Calculations on monoclinic Al(TeO₃)F in P2₁/c with r²SCAN yield a r2SCAN gap without the coupling of 4.61 eV.

Calculations on TaClF8 in Pcca with r²SCAN yield a r2SCAN gap without the coupling of 4.01 eV.

With r²SCAN, we obtain for monoclinic InGeF₇ in P2₁ a r2SCAN gap without the coupling of 4.29 eV.

With r²SCAN, we obtain for C15H10ClNO in P-1 a r2SCAN gap without the coupling of 3.30 eV.

Calculations on orthorhombic bismuth oxide (Bi₂O₃) in Pbcn with r²SCAN yield a r2SCAN gap without the coupling of 2.39 eV. Measurements on Bi2O3 (phase not stated) find a band gap of 2.8 eV (n-type electrode).

With r²SCAN, we obtain for monoclinic silver gold selenide (AgAuSe) in Cc a r2SCAN gap without the coupling of 1.26 eV.

With r²SCAN, we obtain for monoclinic Al₂Se₂S in C2/m a r2SCAN gap without the coupling of 2.39 eV.

Calculations on Rb2KTlCl4 in P2/m with r²SCAN yield a r2SCAN gap without the coupling of 4.49 eV.

Calculations on monoclinic Rb₂LuSi₄O₁₀F in P2₁/m with r²SCAN yield a r2SCAN gap without the coupling of 5.44 eV.

Calculations on orthorhombic sodium indium sulfide (NaIn₃S₅) in Pbam with r²SCAN yield a r2SCAN gap without the coupling of 1.77 eV.

With r²SCAN, we obtain for KAgSeF6 in P312 a r2SCAN gap without the coupling of 4.10 eV.

With r²SCAN, we obtain for tetragonal lithium thallium silver telluride (LiTl₂AgTe₄) in I4̄ a r2SCAN gap without the coupling of 0.44 eV.

With r²SCAN, we obtain for triclinic C₁₆H₁₄Cl₃N₃O in P1̄ a r2SCAN gap without the coupling of 2.28 eV.

With r²SCAN, we obtain for monoclinic Li₄TiTe₃O₁₂ in P2 a r2SCAN gap without the coupling of 2.21 eV.

Calculations on monoclinic scandium palladium platinum antimonide (Sc₂PdPtSb₂) in Pm with r²SCAN yield a r2SCAN gap without the coupling of 0.42 eV.

With r²SCAN, we obtain for K3Mg2SnCl9 in P-3m1 a r2SCAN gap without the coupling of 3.77 eV.

Calculations on SrGe2O3S2 in P21/c with r²SCAN yield a r2SCAN gap without the coupling of 3.13 eV. Measurements on SrGe2O3S2 (monoclinic) find a band gap of 3.73 eV.

Calculations on tetragonal zinc tin sulfide (Zn₂SnS₄) in P4̄2m with r²SCAN yield a r2SCAN gap without the coupling of 1.64 eV.

Calculations on kingite (Al₃(PO₄)₂F₃·7H₂O) with r²SCAN yield a r2SCAN gap without the coupling of 6.04 eV.

Calculations on monoclinic yttrium scandium indium selenide (Y₂ScIn₃Se₆) in C2/m with r²SCAN yield a r2SCAN gap without the coupling of 0.67 eV.

Calculations on MgHTe in C2/m with r²SCAN yield a r2SCAN gap without the coupling of 3.25 eV.

Calculations on monoclinic Ca(BF₄)₂ in C2/m with r²SCAN yield a r2SCAN gap without the coupling of 8.85 eV.

Calculations on CaAgAs in P63/mmc with r²SCAN yield a r2SCAN gap without the coupling of 0.07 eV.

Calculations on orthorhombic barium strontium palladium oxide (BaSrPdO₃) in Imm2 with r²SCAN yield a r2SCAN gap without the coupling of 0.63 eV.